First-principles data

Crystal, Space group, System, Theory, Remark, Result
Σ17(334)[1-10] STGB in diamond-cubic Si, -, -, r2SCAN, may depend on the cell's size, shortest Si-Si distance 2.28 Å
monoclinic (P21/c) ZrO2 with Nb on 12.5% of the cation sites and N on 6.25% of the anion sites, -, "stress-free, one quasi-random Zr28Nb4O60N4 cell", r2SCAN, -, mean static permittivity (at fixed strain) 22.4; lowest principal static permittivity (at fixed strain) 17.6; middle principal static permittivity (at fixed strain) 24.1; highest principal static permittivity (at fixed strain) 25.6
monoclinic P21/c Hf0.5Zr0.5O2 co-doped with Gd (12.5%) and Ta (12.5%) on the cation sublattice, -, "stress-free, Hf12Zr12Gd4Ta4O64 SQS supercell, one configuration", HSE06 on r2SCAN+rVV10 geometries, not checked against measurements; 4f levels left out, computed band gap (counting any defect levels) 5.03 eV
non-crystalline In-Ga oxide of metal composition In:Ga = 1:2, -, "O atom (bonded to 1 In and 2 Ga; to 2 In and 2 Ga without the defect; 2.54 Å from the defect) at an O vacancy (charge +2; the missing O was bonded to 4 Ga; nearest metals Ga at 2.1 Å, Ga at 2.1 Å, Ga at 2.1 Å, Ga at 2.2 Å and Ga at 3.3 Å)", HSE06 on r2SCAN geometries, "such values missed their lab check; a learned potential made the glass; the sign means little, as η is near 1", quadrupole coupling C_Q of ¹⁷O -4.01 MHz
a free-standing (001) film of 6 cation layers cut from monoclinic (P21/c) ZrO2, -, with 1 × (O replaced by NH) on each face per 27 Å² cell, one-shot HSE06 on r2SCAN+rVV10 orbitals and geometries, not checked against measurements, "surface energy (mean of both faces, relative to the crystal and free NH3 and H2O at 0 K) 2.13 J/m²; energy relative to the bulk monoclinic (P21/c) phase and free NH3 and H2O at 0 K 595.0 meV per cation; energy change from the bare film (per O replaced by NH, taking up NH3 and giving off H2O, negative if favorable) 1.097 eV"
"W (110), bare", -, "reaction Hf(NMe2)4 → Hf(NMe2)3* + NMe2* (Hf(NMe2)4 = tetrakis(dimethylamido)hafnium) at a full inhibitor layer of methanethiol (bound by MeSH → CH3S* + ½ H2; 8.1 per nm²), less one molecule per cell,, 1.48 nm² surface unit cell, gas-phase pressure of 10 Pa", transition-state theory on optB88-vdW//r2SCAN+rVV10, "not checked against measurements; a higher saddle may lie on the way; an unconfirmed saddle; the inhibitors move aside, over an unknown barrier; the product can fall back, so it assumes a further step that takes 1 s; the reference layer relaxed to a lower form; with estimated vibrations", "log10 of the net rate per site in s⁻¹, ignoring competing reactions (150 °C) -45.2; log10 of the net rate per site in s⁻¹, ignoring competing reactions (250 °C) -40.4; log10 of the net rate per site in s⁻¹, ignoring competing reactions (350 °C) -37.0"
alumina, "R-3c, rhombohedral", "corundum phase, (10-10) biaxial tension, equal in-plane strains, relaxed along the plane normal", r2SCAN, -, "lowest phonon frequency (over a small supercell's wavevectors without the translations, negative if imaginary, at 6% biaxial strain) 4.16 THz; lowest phonon frequency (over a small supercell's wavevectors without the translations, negative if imaginary, at 8% biaxial strain) 1.85 THz"
"heavily thallium-doped InAs (F-43m, 1.1×10²¹ dopant atoms/cm³ on 6.25% of the indium sites)", -, "ordered doping with neutral centers, lattice parameters constrained to undoped r2SCAN+rVV10 values, excluding spin-orbit coupling", TASK on r2SCAN geometries, not checked against measurements, shift of the valence band edge on doping (aligned at the host's cores) 0.031 eV; spectral weight kept by the valence band edge 99 %; share of the valence band edge on Tl 1.9 %; shift of the conduction band edge on doping (aligned at the host's cores) -0.107 eV; spectral weight kept by the conduction band edge 98 %; share of the conduction band edge on Tl 6.3 %
"aminated monoclinic HfO2 (001), bearing 3.8 bridging NH2 per nm² and 3.8 bridging OH per nm²", -, "etch step *Hf + *NH2 + HF(g) + H2O(g) → *Hf-F + H2O(g) + NH3(g) (HF turning NH2 into NH3, with H2O as the proton's relay), surface unit cell of 1.06 nm²", RPBE//r2SCAN+rVV10, "not checked against measurements; a better way to the gas may need less; the surface is metastable, as it has a lower form", desorption energy of both gaseous products 0.57 eV
protonolysis reaction RuOF4(g) + HCl(g) → RuOClF3(g) + HF(g), -, -, PW6B95-D3(BJ)//ωB97X-D3(BJ), "the same calculation in ωB97M-V missed its lab check on activation energies; part of the path wasn't followed, so the barrier may be higher", "activation enthalpy at 298 K (from separated reactants, singlet path) 37.7 kJ/mol"
4H-silicon carbide, -, "carbon-site molybdenum (Mo_C), 4H crystal, +2 charged defect, Mo relaxes away from the C h-site, interstitial-like with an adjacent vacancy", r2SCAN, -, distance from Mo to C (the 3rd to 4th nearest C among the neighbors of Mo and of its starting site) 2.40 Å; stretching force constant between Mo and C (the 3rd to 4th nearest C among the neighbors of Mo and of its starting site) 3.9 eV/Å²; distance from Mo to Si (the 4th to 5th nearest Si among the neighbors of Mo and of its starting site) 2.46 Å; stretching force constant between Mo and Si (the 4th to 5th nearest Si among the neighbors of Mo and of its starting site) 7.9 eV/Å²; distance from Mo to Si (the 6th nearest Si among the neighbors of Mo and of its starting site) 3.34 Å; stretching force constant between Mo and Si (the 6th nearest Si among the neighbors of Mo and of its starting site) -2.6 eV/Å²
"missing oxygen atom in amorphous In-Ga-Zn oxide with In, Ga and Zn in the atomic ratio 1:1:2", -, "162-atom supercell, sample 8", DD-PBE0, a learned potential made the glass; not checked against measurements; corrected for the glass's own relaxation, long-range migration barrier from the deepest site (charge +2) 1.31 eV
the reaction SiF2CH3* → SiFCH3* + F* on Si-terminated IrSi(011) (axes b < a < c), -, -, RPBE//rev-vdW-DF2, -, activation barrier from the adsorbed reactant 0.11 eV
N on O's site in amorphous In-Zn oxide (In:Zn = 2:1), -, "at an O site originally bonded to In at 2.05 Å, In at 2.10 Å, In at 2.20 Å, In at 2.34 Å", HSE06, "a learned potential made the glass; not checked against measurements, and a related check on crystals missed; one site in one model", "reaction energy of filling the O vacancy (negative if favourable) (from ½N2, charge 0 when empty and -1 when filled, Fermi level at the conduction band minimum) 2.31 eV; reaction energy of filling the O vacancy (negative if favourable) (from ½N2, charge +2 when empty and -1 when filled, Fermi level at the conduction band minimum) 3.98 eV"
interstitial O in amorphous In-Ga-Zn-O with an In:Ga:Zn atomic ratio of 3:2:1, -, "at a site where it rests at charge 0 as a peroxide ion, with O bonded to Ga at 1.93 Å, In at 2.28 Å, and O bonded to In at 2.25 Å, Fermi level at the conduction band minimum, against ½O2", HISS, "a learned potential made the glass; not checked against measurements, and a related check on crystals missed; one site in one model; includes a lasting rearrangement of the glass", formation energy (charge 0) 0.65 eV
amorphous phase of InGaZnO4 (3 K/ps quench), -, "O atom (bonded to 2 In, 1 Ga and 1 Zn at 1.90 to 2.27 Å) (the lower in coupling of 2 such), sample 8, generated by quenching, no defect introduced", r2SCAN, such values missed their lab check; a learned potential made the glass, quadrupole coupling C_Q of ¹⁷O -3.83 MHz; field-gradient asymmetry η 0.29